{"formula": "orthorhombic lanthanum cuprate", "xc": "LDA", "electronic DOS in a window of about ±0.4 eV centered on the Fermi energy [states/eV per atom]": 0.155}
{"formula": "ZrGeO4", "sg": "Cmmm", "xc": "PBEsol", "static ε_r": 24.4}
{"formula": "Cr4Mn3Ru", "sg": "Pmmm", "xc": "r²SCAN", "average volume per atom [Å³ per atom]": 11.4}
{"formula": "Pd5Zn3", "sg": "Cmmm, orthorhombic", "xc": "MACE-MPA-0 (machine-learned potential)", "incompressibility [GPa]": 136}
{"formula": "AgAl2Cu2Ni3", "sg": "R3m, rhombohedral", "xc": "r2SCAN+rVV10", "electronic DOS in a window of about ±0.2 eV centered on the Fermi energy [states/eV per atom]": 0.512}
{"formula": "C20H17N3O3", "sg": "P1, triclinic", "xc": "LDA", "remark": "doubtful", "conduction-band effective mass [m_e]": 4.35}
{"formula": "C5H3IN2O2", "sg": "P1, triclinic", "case": "at 4 GPa", "xc": "rVV10", "remark": "doubtful", "conduction-band effective mass [m_e]": 2.21}
{"formula": "Ge2N8Si3Sn", "sg": "Pm, monoclinic", "xc": "MACE-MPA-0 (machine-learned potential)", "remark": "without LO-TO splitting", "highest phonon wavenumber at q = 0 (without LO–TO splitting) [1/cm]": 929}
{"formula": "Ga6N2P3Sb", "sg": "Pm, monoclinic", "xc": "r²SCAN", "power reflection coefficient at 589 nm [%]": 28.97, "index of refraction at 589 nm": 3.227, "extinction coefficient at 589 nm": 0.552, "index of refraction at 193 nm": 1.869, "extinction coefficient at 193 nm": 2.514}
{"formula": "ordered Hf0.25Zr0.75O2", "sg": "P1, triclinic", "case": "-0.75% biaxial strain in the (001) plane", "xc": "PBEsol", "average volume per atom [Å³ per atom]": 11.0}
{"formula": "1T-SiTe2", "sg": "P-3m1", "xc": "BEEF-vdW", "electronic DOS in a window of about ±0.2 eV centered on the Fermi energy [states/eV per atom]": 0.473, "⟨v_F⟩ [10⁵ m/s]": 5.133}
{"formula": "CuIn2NaSe4", "sg": "I-42m, tetragonal", "case": "on the lattice of AgCuIn2Se4", "xc": "HSEsol", "computed direct band gap [eV]": 1.045}
{"formula": "CdO2S12Si4Sr4Zn", "sg": "P-4, tetragonal", "case": "+3% uniaxial strain along [100], other dimensions held", "xc": "RS-DDH", "computed E_g [eV]": 4.87}
{"formula": "CrMn2O6Zn", "sg": "R3, rhombohedral", "case": "+1.5% biaxial strain in the (0001) plane", "xc": "HSE06", "remark": "doubtful: the cell's symmetry or starting geometry may have kept it from a lower structure", "computed E_g [eV]": 0.00}
{"formula": "Co8Ir2Ni", "sg": "C2/m, monoclinic", "xc": "r²SCAN", "magnetic moment per atom [μB/atom]": 1.57}
{"formula": "Zr4NO", "sg": "Cmmm", "xc": "MS-B86bl", "electronic DOS in a window of about ±0.4 eV centered on the Fermi energy [states/eV per atom]": 0.480}